Within DFT (r2SCAN), SiC (space group P$\bar{6}$m2) is found to have an enthalpy of formation of 1.1 eV per atom. Measurements on SiC (cubic, beta, F-43m) find a formation enthalpy of -65.3 kJ/mol (298.15 K).
spinel Co$_{2}$ZnS$_{4}$ was studied in DFT-PBEsol, where its enthalpy of formation equals -0.6 eV per atom.
AlIn$_{3}$Cd$_{2}$O$_{8}$ (space group R$\bar{3}$m) was studied in PW91 (remark: doubtful: it includes the strain energy of another functional's geometry), where its enthalpy of formation equals -1.7 eV per atom.
BiNiSrBaO$_{6}$ (space group F$\bar{4}$3m) was studied in DFT-PBEsol, where its enthalpy of formation equals -1.7 eV per atom.
NbZrN$_{2}$ (space group I4$_{1}$/amd) was studied in PET-OMAD-S (machine-learned potential), where its enthalpy of formation equals -1.6 eV per atom.
Within MACE-MPA-0 (machine-learned potential), PbRb$_{6}$O$_{5}$ (space group I4mm) is found to have an enthalpy of formation of -1.2 eV per atom.
Pb4S2SeTe (space group P3m1) was studied in BLYP (remark: doubtful: it includes the strain energy of another functional's geometry), where its enthalpy of formation equals -0.5 eV per atom.
SnTaSe$_{4}$ (space group P2/m) was studied in PET-OMAD-S (machine-learned potential) (remark: doubtful: it includes the strain energy of another functional's geometry), where its enthalpy of formation equals -0.5 eV per atom.